Within PET-MAD-S 1.6 (machine-learned potential), ordered Ta0.875Nb0.125 (Im-3m) is found to have a vL (polycrystal) of 3.345 km s⁻¹, a vt (polycrystal) of 1.429 km s⁻¹ and a Debye characteristic temperature from elastic data of 182.9 K.